Calculations on InS [P6_3/mmc, #194] with PBE+D3 (remark: doubtful: it includes the strain energy of another functional's geometry) yield an E_f of -0.6 eV/atom. Measurements on InS (Pnnm) find a formation enthalpy of -133.9 kJ/mol (298 K).
Calculations on LuNi4P2 [P42/mnm] with GGA-PBEsol yield an E_f of -0.9 eV/atom.
With GGA-PBEsol, we obtain for ZnHgMg2O4 [P4/mmm, #123] an E_f of -1.6 eV/atom.
With GGA-PBE, we obtain for FeEr3Si3 [C2/m, #12] an E_f of -0.8 eV/atom.
With PBEsol+D3(BJ), we obtain for Ga3InSeS3 [P3m1, #156] an E_f of -0.6 eV/atom.
With r²SCAN, we obtain for Hf3SrO6 [P4/mmm, #123] (remark: doubtful: it includes the strain energy of another functional's geometry) an E_f of -3.0 eV/atom.
With rev-vdW-DF2, we obtain for PbSi3C3Sn [P3m1, #156] an E_f of 0.0 eV/atom.
Calculations on Nb3Ta3AsP5 [Cm, #8] with GGA-PBEsol yield an E_f of -1.0 eV/atom.
Calculations on Ga2Al2Cu7 [P-6m2, #187] with MACE-MPA-0 (machine-learned potential) yield an E_f of -0.1 eV/atom.
Calculations on Ga2Ir [P4/mmm] with SevenNet-l3i5 (machine-learned potential) yield an E_f of -0.4 eV/atom.
Calculations on SnAuAg2 [P3m1, #156] with PBE+rVV10L (remark: doubtful: it includes the strain energy of another functional's geometry) yield an E_f of 0.1 eV/atom.
Calculations on Pt7Cu [Fm-3m, #225] with PET-OMat-S (machine-learned potential) yield an E_f of -0.1 eV/atom.